Calculated properties

a-Ga-Zn-O (cation ratio Ga:Zn = 5:1), O atom (bonded to 3 Ga and 1 Zn; 3.75 Å from the defect) at an O vacancy (charge 0; the missing O was bonded to 3 Ga; nearest metals Ga at 1.5 Å, Ga at 1.5 Å, Ga at 2.4 Å, Ga at 2.9 Å and Ga at 3.3 Å)
functional: HSE06 on r²SCAN geometries
remark: such values missed their lab check; a learned potential made the glass
¹⁷O C_Q: 3.07 MHz

amorphous Ga-Zn oxide (Ga:Zn = 1:2), O atom (bonded to 3 Ga; 3.96 Å from the defect) at interstitial H (charge -1; as a hydroxyl; nearest metals Zn at 2.4 Å, Zn at 2.4 Å, Zn at 2.4 Å, Zn at 2.7 Å and Ga at 2.9 Å)
functional: r²SCAN
remark: such values missed their lab check; a learned potential made the glass; it may ionize in a larger cell; metals trap two of the electrons, and in HSE06 such forms are almost never as stable as charge +1; includes a lasting rearrangement of the glass
¹⁷O C_Q: 4.54 MHz
EFG asymmetry parameter η: 0.45